DFT results

crystal; space group; case; functional; H binding energy (one added atom) [eV]; V(host + one H atom) − V(host) [Å3]; change in total magnetization of the cell upon insertion of one H atom [Bohr magnetons]
half-Heusler LiMgSb; F-43m; interstitial H; r²SCAN; -1.67; 3.3; 0.96